## nitrogen incorporated in place of oxygen in an amorphous Ga-Zn-O network (Ga-to-Zn ratio of 5 to 1), at an O site originally bonded to Ga at 1.83 Å, Ga at 1.86 Å, Ga at 1.93 Å, Fermi level at the conduction band minimum, against ½N2 and ½O2
HISS results
remark: a learned potential made the glass; not checked against measurements, and a related check on crystals missed; one site in one model; includes a lasting rearrangement of the glass
formation energy of the defect in the -1 charge state: 2.79 eV

## Al(CH3)F adsorbed on Ru(0001)
rev-vdW-DF2 results
remark: this method missed its lab check; some starts fell apart, so it may be short-lived
ΔE_form (ref. Al(s), CH₄(g), HF(g), H₂(g)): -2.35 eV

## CHC(O)O(ads) on Rh(111)
optB88-vdW//rev-vdW-DF2 results
remark: the same calculation in rev-vdW-DF2 missed its lab check
E_form (ref. CH₄(g), H₂O(g), H₂(g)): 3.00 eV

## CH₃C(O)CHCHCHCHCH(ads) on Mo(110)
rev-vdW-DF2 results
remark: this method missed its lab check
E_form (ref. CH₄(g), H₂O(g), H₂(g)): 3.80 eV